DFT results

DFT-r2SCAN gives the U₂Ir₂In(100) surface (P4/mbm) (3.8 Å thick) a net spin moment of 0.95 μ_B/atom.
DFT-r2SCAN predicts that the La₂NiSn₄(110) surface (Amm2) (6.4 Å thick) has a surface formation energy of 0.85 J m⁻².
DFT-PBEsol predicts that the PtPd₂Ge₄(112̄0) surface (R3̄m) (9.8 Å thick) has an electronic density of states near the Fermi level (within about 0.2 eV) of 0.369 states/eV per atom.
SevenNet-l3i5 (machine-learned potential) predicts that Ba₂Zn₆In (P3̄m1) has a ΔHf of -0.21 eV atom⁻¹.